Simulation summary

- Lu$_{3}$Pd$_{4}$Si$_{4}$ (Immm), nonmagnetic calculation: r²SCAN+rVV10 average volume per atom 17.5 A^3/atom
- O$_{4}$WY (Cmmm): r²SCAN+U G 82 GPa, tensile modulus 216 GPa
- stannite-type CuInS$_{4}$Zn$_{2}$: an optimally tuned hybrid with spin-orbit coupling computed VBM–CBM gap 2.36 eV
- AlIn$_{2}$Sb$_{3}$ (I$\bar{4}$m2), (100) facet: r²SCAN+rVV10 surface energy per unit area 0.61 J/m²
- Sr2Pb (Pnma): r²SCAN+rVV10 formation energy per atom -0.72 eV per atom
- Cu$_{5}$Si (pentacopper silicide) (P$\bar{6}$2m): DFT (PBEsol) G 50 GPa, tensile modulus 138 GPa
- Bi$_{2}$O$_{11}$Zr$_{4}$ (C2/c), face: (0 0 1): a search for surface states (r²SCAN) computed energy range of the band gap covered by surface states 0.04 eV, computed in-gap extent of occupied surface states above the bulk VBM 0.00 eV, computed extent of unoccupied surface states into the band gap 0.04 eV
- Al$_{7}$O$_{48}$Ta$_{16}$Zr (Fmmm): DFT (r2SCAN) largest atomic magnetic moment 0.09 μB, magnetization 0.01 T, magnetic energy difference ΔE = E$_{other}$ − E$_{FM}$ (lowest-energy other order) 18 meV per magnetic atom
- Hf$_{27}$N$_{54}$RuZr$_{26}$ (P$\bar{1}$): DFT (r2SCAN) D$_{calc}$ 10.48 g/cm3, energy relative to competing phases 70 meV atom⁻¹, crystal binding energy relative to isolated atoms 7.29 eV per atom, Fermi-level density of states 0.30 per eV per atom
- B$_{4}$C (boron carbide) (Cm): DFT (r2SCAN) average volume per atom 7.2 A^3/atom
- TaSe7F48 (R-3), (10-14) surface: r²SCAN+rVV10 surface energy per unit area 0.09 J/m²
- β-NiO$_{4}$U: r²SCAN+U+rVV10, without spin-orbit coupling, over all directions electron effective mass m* 8.05 m_e
- N$_{4}$Sc$_{2}$Zr$_{3}$ (P$\bar{3}$m1): DFT (r2SCAN) D$_{calc}$ 5.89 g/cm3, energy relative to competing phases 36 meV atom⁻¹, crystal binding energy relative to isolated atoms 6.77 eV per atom, Fermi-level density of states 0.22 per eV per atom
- As$_{12}$Be$_{8}$P$_{4}$Sn$_{7}$Ti (P1), (230) facet: DFT (r2SCAN) (remark: may be polar) surface energy per unit area 0.89 J/m²
- TlVO3 (Pbcm): DFT (r2SCAN) D$_{calc}$ 6.05 g/cm3, energy relative to competing phases 2 meV atom⁻¹, crystal binding energy relative to isolated atoms 5.16 eV per atom [measured: density = 6.09 g/cm³ (290 K)]
- InSTb$_{3}$ (Pnma): r²SCAN+rVV10 formation energy per atom -1.21 eV per atom
- UMoSi (Pnma): DFT (r2SCAN) net spin moment 0.58 μB/atom
- O$_{6}$Sc$_{3}$Y (P2$_{1}$/m), point defect N$_{i}$: the study of a defect (r²SCAN, against HSE06's band edges) formation energy of the defect with the Fermi level at mid-gap, under growth conditions that favour it 5.66 eV, interstitial E$_{f}$ at E$_{F}$ = E$_{g}$/2 (elemental chemical potential) 4.63 eV
- Co$_{2}$FeSn$_{2}$ (Pmma): DFT (r2SCAN) formation energy per atom 0.09 eV per atom
- Bi$_{24}$MoSb$_{7}$Te$_{48}$ (Cm): r²SCAN+rVV10 computed VBM–CBM gap 0.70 eV
- SrLa4Sn15C (P4/mmm), no spin: DFT (r2SCAN) formation energy per atom -0.38 eV per atom
- Cu$_{6}$La$_{5}$ (Cmmm): DFT (r2SCAN) average volume per atom 23.9 A^3/atom
- HfCuGe2 (P4/nmm): DFT (r2SCAN) D$_{calc}$ 9.96 g/cm3, energy relative to competing phases -3 meV atom⁻¹, crystal binding energy relative to isolated atoms 4.92 eV per atom, Fermi-level density of states 0.36 per eV per atom
- Ca$_{2}$Rh$_{3}$Si$_{5}$ (C2/c), (11$\bar{1}$) facet: DFT (r2SCAN) surface energy per unit area 1.38 J/m²
- MgZrO$_{3}$ (magnesium zirconate) (P2$_{1}$/c): hybrid DFT (HSE06) computed smallest direct gap 5.95 eV
- Cu2GeTeS2 (Imm2): hybrid DFT (HSE06) computed smallest direct gap 1.27 eV, computed band-gap energy (incl. SOC) 1.07 eV, D$_{calc}$ 5.10 g/cm3, energy relative to competing phases 7 meV atom⁻¹
- SiSe (silicon monoselenide) (Pmma): r²SCAN+rVV10 net spin moment 0.00 μB/atom
- Co$_{2}$InTh$_{2}$ (P4/mbm): r²SCAN+rVV10 bulk modulus B 110 GPa
- ordered Hf$_{0.5}$Zr$_{0.5}$N (R$\bar{3}$m), (10$\bar{1}$4) facet: DFT (r2SCAN) (remark: on (10−14), O next to Zr, H to N and Zr) H$_{2}$O dissociation barrier relative to the adsorbed molecule at the r2SCAN level 0.24 eV, TS energy for H$_{2}$O bond scission calculated with the r2SCAN meta-GGA -0.459 eV
- BaNb$_{2}$O$_{6}$ (barium metaniobate) (Pbam): DFT (r2SCAN) separation between the self-trapped electron level and the bottom of the conduction band 0.98 eV, self-trapping energy E$_{ST}$ for electrons 0.20 eV, energy level below the CBM of an electron self-trapped on Nb 0.98 eV
- Cu$_{3}$La$_{3}$Sb$_{4}$ (I$\bar{4}$3d): DFT (r2SCAN) formation energy per atom -0.95 eV per atom
- In$_{5}$Te$_{3}$ (Cmcm): r²SCAN+rVV10 average volume per atom 29.6 A^3/atom